an isolated pair of neutral K and W atoms, lowest electronic state found; scalar-relativistic r²SCAN; highest occupied orbital energy (0.3 Å apart): -5.86 eV; highest occupied orbital energy (0.35 Å apart): -5.62 eV; highest occupied orbital energy (0.4 Å apart): -5.27 eV; highest occupied orbital energy (0.45 Å apart): -5.23 eV; highest occupied orbital energy (0.5 Å apart): -5.34 eV; highest occupied orbital energy (0.6 Å apart): -5.72 eV
isolated neutral H–He diatomic system, lowest of the calculated electronic states; scalar-relativistic r²SCAN; highest occupied orbital energy (0.25 Å apart): -3.04 eV; highest occupied orbital energy (0.3 Å apart): -2.96 eV; highest occupied orbital energy (0.35 Å apart): -2.84 eV; highest occupied orbital energy (0.4 Å apart): -2.65 eV; highest occupied orbital energy (0.45 Å apart): -2.48 eV; highest occupied orbital energy (0.5 Å apart): -2.44 eV
an isolated pair of neutral Nb and Tl atoms, lowest electronic state found; scalar-relativistic r²SCAN; highest occupied orbital energy (2.4 Å apart): -3.65 eV; highest occupied orbital energy (2.6 Å apart): -3.53 eV
isolated neutral Ti–Ba diatomic system, lowest of the calculated electronic states; scalar-relativistic r²SCAN; highest occupied orbital energy (1.3 Å apart): -2.87 eV; highest occupied orbital energy (1.4 Å apart): -3.12 eV; highest occupied orbital energy (1.5 Å apart): -2.78 eV; highest occupied orbital energy (1.6 Å apart): -2.51 eV; highest occupied orbital energy (1.8 Å apart): -2.29 eV; highest occupied orbital energy (2 Å apart): -2.81 eV
an isolated pair of neutral Al and Hf atoms, lowest electronic state found; scalar-relativistic r²SCAN; highest occupied orbital energy (2 Å apart): -4.04 eV; highest occupied orbital energy (2.2 Å apart): -4.21 eV; highest occupied orbital energy (2.4 Å apart): -4.15 eV
an isolated pair of neutral Ne and In atoms, lowest electronic state found; scalar-relativistic r²SCAN; highest occupied orbital energy (3 Å apart): -3.02 eV
isolated neutral Ge–Rh diatomic system, lowest of the calculated electronic states; scalar-relativistic r²SCAN; highest occupied orbital energy (1.3 Å apart): -3.84 eV; highest occupied orbital energy (1.4 Å apart): -3.98 eV; highest occupied orbital energy (1.5 Å apart): -4.11 eV; highest occupied orbital energy (1.6 Å apart): -4.22 eV; highest occupied orbital energy (1.8 Å apart): -4.39 eV; highest occupied orbital energy (2 Å apart): -4.35 eV
isolated neutral Cr–Lu diatomic system, lowest of the calculated electronic states; scalar-relativistic r²SCAN; highest occupied orbital energy (0.7 Å apart): -5.18 eV; highest occupied orbital energy (0.8 Å apart): -4.32 eV; highest occupied orbital energy (0.9 Å apart): -3.82 eV; highest occupied orbital energy (1 Å apart): -3.57 eV; highest occupied orbital energy (1.1 Å apart): -3.43 eV; highest occupied orbital energy (1.2 Å apart): -3.38 eV
isolated neutral V–Tl diatomic system, lowest of the calculated electronic states; scalar-relativistic r²SCAN; highest occupied orbital energy (0.3 Å apart): -5.67 eV; highest occupied orbital energy (0.35 Å apart): -5.59 eV; highest occupied orbital energy (0.4 Å apart): -3.87 eV; highest occupied orbital energy (0.45 Å apart): -4.05 eV; highest occupied orbital energy (0.5 Å apart): -4.04 eV; highest occupied orbital energy (0.6 Å apart): -4.56 eV
isolated neutral Li–Cd diatomic system, lowest of the calculated electronic states; scalar-relativistic r²SCAN; highest occupied orbital energy (2.4 Å apart): -3.00 eV; highest occupied orbital energy (2.6 Å apart): -3.05 eV
isolated neutral He–Mn diatomic system, lowest of the calculated electronic states; scalar-relativistic r²SCAN; highest occupied orbital energy (0.6 Å apart): -5.28 eV; highest occupied orbital energy (0.7 Å apart): -5.01 eV; highest occupied orbital energy (0.8 Å apart): -4.62 eV; highest occupied orbital energy (0.9 Å apart): -4.37 eV; highest occupied orbital energy (1 Å apart): -4.13 eV; highest occupied orbital energy (1.1 Å apart): -3.84 eV
isolated neutral O–Cd diatomic system, lowest of the calculated electronic states; scalar-relativistic r²SCAN; highest occupied orbital energy (1.8 Å apart): -5.79 eV; highest occupied orbital energy (2 Å apart): -5.72 eV
isolated neutral P–Cu diatomic system, lowest of the calculated electronic states; scalar-relativistic r²SCAN; highest occupied orbital energy (1.8 Å apart): -5.65 eV; highest occupied orbital energy (2 Å apart): -5.62 eV
isolated neutral Be–Pb diatomic system, lowest of the calculated electronic states; scalar-relativistic r²SCAN; highest occupied orbital energy (0.45 Å apart): -6.50 eV; highest occupied orbital energy (0.5 Å apart): -6.53 eV; highest occupied orbital energy (0.6 Å apart): -5.63 eV; highest occupied orbital energy (0.7 Å apart): -5.48 eV; highest occupied orbital energy (0.8 Å apart): -5.50 eV; highest occupied orbital energy (0.9 Å apart): -5.31 eV
isolated neutral H–Re diatomic system, lowest of the calculated electronic states; scalar-relativistic r²SCAN; highest occupied orbital energy (0.7 Å apart): -5.09 eV; highest occupied orbital energy (0.8 Å apart): -4.96 eV; highest occupied orbital energy (0.9 Å apart): -4.84 eV; highest occupied orbital energy (1 Å apart): -4.74 eV; highest occupied orbital energy (1.1 Å apart): -4.66 eV; highest occupied orbital energy (1.2 Å apart): -4.60 eV
isolated neutral Ru–La diatomic system, lowest of the calculated electronic states; scalar-relativistic r²SCAN; highest occupied orbital energy (0.35 Å apart): -4.52 eV; highest occupied orbital energy (0.4 Å apart): -4.27 eV; highest occupied orbital energy (0.45 Å apart): -3.68 eV; highest occupied orbital energy (0.5 Å apart): -3.39 eV; highest occupied orbital energy (0.6 Å apart): -5.45 eV; highest occupied orbital energy (0.7 Å apart): -3.21 eV
isolated neutral Ti–Zn diatomic system, lowest of the calculated electronic states; scalar-relativistic r²SCAN; highest occupied orbital energy (1.8 Å apart): -3.73 eV; highest occupied orbital energy (2 Å apart): -3.78 eV; highest occupied orbital energy (2.2 Å apart): -3.71 eV; highest occupied orbital energy (2.4 Å apart): -3.55 eV
isolated neutral V–Pd diatomic system, lowest of the calculated electronic states; scalar-relativistic r²SCAN; highest occupied orbital energy (0.6 Å apart): -3.54 eV; highest occupied orbital energy (0.7 Å apart): -3.90 eV; highest occupied orbital energy (0.8 Å apart): -4.01 eV; highest occupied orbital energy (0.9 Å apart): -4.17 eV; highest occupied orbital energy (1 Å apart): -4.23 eV; highest occupied orbital energy (1.1 Å apart): -3.33 eV
isolated neutral Si–Ni diatomic system, lowest of the calculated electronic states; scalar-relativistic r²SCAN; highest occupied orbital energy (0.5 Å apart): -5.36 eV; highest occupied orbital energy (0.6 Å apart): -5.56 eV; highest occupied orbital energy (0.7 Å apart): -4.49 eV; highest occupied orbital energy (0.8 Å apart): -5.33 eV; highest occupied orbital energy (0.9 Å apart): -4.88 eV; highest occupied orbital energy (1 Å apart): -4.53 eV
isolated neutral Mo–Lu diatomic system, lowest of the calculated electronic states; scalar-relativistic r²SCAN; highest occupied orbital energy (0.35 Å apart): -3.96 eV; highest occupied orbital energy (0.4 Å apart): -2.74 eV; highest occupied orbital energy (0.45 Å apart): -3.90 eV; highest occupied orbital energy (0.5 Å apart): -4.88 eV; highest occupied orbital energy (0.6 Å apart): -4.92 eV; highest occupied orbital energy (0.7 Å apart): -5.25 eV
isolated neutral Mg–I diatomic system, lowest of the calculated electronic states; scalar-relativistic r²SCAN; highest occupied orbital energy (0.5 Å apart): -2.58 eV; highest occupied orbital energy (0.6 Å apart): -3.26 eV; highest occupied orbital energy (0.7 Å apart): -2.46 eV; highest occupied orbital energy (0.8 Å apart): -2.52 eV; highest occupied orbital energy (0.9 Å apart): -2.73 eV; highest occupied orbital energy (1 Å apart): -2.85 eV
isolated neutral K–Ir diatomic system, lowest of the calculated electronic states; scalar-relativistic r²SCAN; highest occupied orbital energy (2.2 Å apart): -4.16 eV
isolated neutral Mg–W diatomic system, lowest of the calculated electronic states; scalar-relativistic r²SCAN; highest occupied orbital energy (2 Å apart): -3.93 eV; highest occupied orbital energy (2.2 Å apart): -3.99 eV; highest occupied orbital energy (2.4 Å apart): -4.05 eV; highest occupied orbital energy (2.6 Å apart): -4.11 eV
isolated neutral Sb–Re diatomic system, lowest of the calculated electronic states; scalar-relativistic r²SCAN; highest occupied orbital energy (0.9 Å apart): -5.24 eV; highest occupied orbital energy (1 Å apart): -5.26 eV; highest occupied orbital energy (1.1 Å apart): -5.18 eV; highest occupied orbital energy (1.2 Å apart): -5.09 eV; highest occupied orbital energy (1.3 Å apart): -5.01 eV; highest occupied orbital energy (1.4 Å apart): -4.51 eV